Calculated properties

a-InGaZnO (In:Ga:Zn = 2:1:2), O atom (bonded to 2 In and 2 Zn; 3.07 Å from the defect) at an O vacancy (charge 0; the missing O was bonded to 2 In and 2 Zn; nearest metals Zn at 1.8 Å, In at 1.9 Å, Zn at 2.2 Å, In at 2.5 Å and In at 2.9 Å) by HSE06 on r2SCAN geometries (remark: such values missed their lab check; a learned potential made the glass; it may ionize in a larger cell) -> ¹⁷O C_Q 3.24 MHz
MoBr2 on Mo(321) by optB88-vdW//rev-vdW-DF2 (remark: the same calculation in rev-vdW-DF2 missed its lab check; some starts fell apart, so it may be short-lived) -> formation energy relative to Mo(s), HBr(g) and H2(g) -4.41 eV
bixbyite indium(III) oxide, iron at the indium position (Fe_In), charge +2, spin 3/2, on the In site with 6 O at a mean 2.18 Å, about S6 symmetry, nucleus: In with 6 O at 2.10 to 2.33 Å, 3.33 Å from the atom with the most spin, mean of 6 alike by DD-PBE0 on HSE06 geometries -> N↑ − N↓ in the atom's Voronoi cell 0.006 electrons
InGaZnO4 in P2/m, Si on Ga's site next to interstitial O, Ga and Zn ordered in rows, charge -1, on the O site with 2 Ga at 1.89 to 1.90 Å and 2 Zn at 1.99 to 2.34 Å, atom: O with 1 Si at 1.70 Å, 1 Ga at 1.84 Å and 1 Zn at 2.03 Å, part of the defect by DFT (r2SCAN) -> O Bader charge q (ground state) -1.44 e
a-SiO2 slab with 4.1 surface OH per nm², reaction [C2H3O2]* + WF6 → F* + [C2H3O2]WF5 at a full inhibitor layer of acetic acid (bound by AcOH + OH* → C2H3O2* + H2O; 3.4 per nm²), lateral cell area 1.45 nm², under 10 Pa of gas by transition-state theory on ωB97M-V//r2SCAN+rVV10 (remark: not checked against measurements; one patch of a glass that a learned potential made; the slab has a lower form; with estimated vibrations) -> Arrhenius activation energy of the gaseous product's desorption step, 400 °C 1.07 eV, log10 of the rate coefficient for desorption of the gaseous product in s⁻¹ at 400 °C 12.0
NH2/NH-terminated β-Si3N4(0001) (6.0 NH2 nm⁻², 6.0 NH nm⁻²), loss peak (mostly the scissor of NH2 bonded to Si) in the infrared difference spectrum (after less before, reacting groups only, field normal to the surface, 20 cm-1 line width) of the step N-H* + Si(nPr)Cl3 → N-Si(nPr)Cl2* + HCl, slab model with a cell area of 1.5 nm² by r2SCAN+rVV10 (remark: not checked against measurements; the product may have lower forms) -> loss of infrared intensity per cell, expressed as that of a single line of equal height 60 km/mol
Ni_3 on tetragonal W2N (β-Mo2N type), clean (001) surface, most stable flat-lying geometry by DFT (PBEsol) (remark: the surface is metastable, as it has a lower form) -> shortest intracluster Ni–Ni distance 2.46 Å, shortest interatomic distance to N in the surface 1.80 Å, cluster net charge from Bader analysis -0.84 e, net spin magnetisation of the cluster by Hirshfeld partitioning 0.0 μB, metal–support adhesion energy of the whole cluster, with the free cluster held in its adsorbed shape (positive if bound) 11.28 eV
bare Si(001)-2×1 surface, reaction Ga(C2H5)3(g) → Ga(C2H5)2* + C2H5* (dissociative adsorption; the two halves go to facing atoms of two dimer rows) at whichever two nearby dimer atoms give the lowest path (bare Si and bare Si), 2.36 nm² simulation cell by r2SCAN+rVV10 (remark: not checked against measurements; a state with two lone dangling bonds may have a lower, spin-polarized form) -> reaction energy with the separated reactants as the zero of energy, to the product -2.92 eV
CHNH* dissociation to HCN* + H* at the (111) surface of iridium by harmonic transition-state theory on RPBE//rev-vdW-DF2 -> log10 of the forward rate coefficient in s⁻¹ at 200 °C -0.4, log10 of the forward rate coefficient in s⁻¹ at 300 °C 1.9, log10 of the forward rate coefficient in s⁻¹ at 400 °C 3.6, log10(k_rev/s⁻¹) at 300 °C, per site at unit coverages 5.3
Cu4SrAs2 in R-3m, #166, r2SCAN-relaxed structure by r2SCAN + SOC + Boltzmann transport with a constant mean free path (remark: the same calculation in r2SCAN missed its lab check) -> low-field ordinary Hall constant at 295 K for a field applied along the a direction (positive if hole-like) -12.0 ×10⁻¹⁰ m³/C, ordinary Hall coefficient R0 in the low-field limit (T = 295 K, H ∥ c, negative for electrons) 7.17 ×10⁻¹⁰ m³/C, 295 K ordinary Hall coeff. (low field, avg. over directions, − for electrons, + for holes) -5.58 ×10⁻¹⁰ m³/C
wurtzite ZnO with uncompensated vacancies on 6.25% of the O sites, stress-free, Zn48O45 cell, single domain by DFT (r2SCAN) (remark: not checked against measurements; may be wrong, to judge by measurements) -> 33 component of the piezoelectric strain tensor d 10.2 pm/V, 31 component of the piezoelectric strain tensor d -4.8 pm/V, 15 component of the piezoelectric strain tensor d -9.7 pm/V, film piezoelectric modulus d33,f under substrate clamping, along c 5.62 pm/V
amorphous In-Ga-Zn oxide (In:Ga:Zn = 5:1:6), In atom (bonded to 6 O; 3.52 Å from the defect) at interstitial H (charge -1; as H on metal; nearest metals In at 1.9 Å, Zn at 1.9 Å, Zn at 3.0 Å, In at 3.1 Å and In at 3.3 Å) by HSE06 on r2SCAN geometries (remark: such values missed their lab check, which had only other elements; a learned potential made the glass; usually not the lowest form at this charge; the sign means little, as η is near 1) -> ¹¹⁵In C_Q 154 MHz